DFT results

We ran HSE06 on a Pt_{Zr} center in baddeleyite (ZrO2) (net spin 1 μB at charge +1 and 0 μB at charge 0) (remark: such energies were too low in their lab check) and found that its classical (Franck-Condon) emission energy for radiative electron capture at charge +1 is 3.40 eV and its vertical optical ionization energy, electron to the conduction band, initial charge state 0 is 5.27 eV.
We ran DD-PBE0 on HSE06 geometries on Ga on Al's site next to a vacancy of O in α-Al2O3 [R-3c] (charge +1, spin 1/2, about C1 symmetry, nucleus: O with 3 Al at 1.85 to 1.98 Å and 1 Ga at 2.03 Å, 2.03 Å from the atom with the most spin) (remark: this charge is never the stable one) and found that its Fermi contact hyperfine coupling a_iso of ¹⁷O is -24.0 MHz, its ¹⁷O dipolar hyperfine coupling T (A∥ = a_iso + 2T) is -7.48 MHz, its ¹⁷O CQ is 1.99 MHz and its spin density integrated over the atom's Voronoi cell is 0.048 electrons.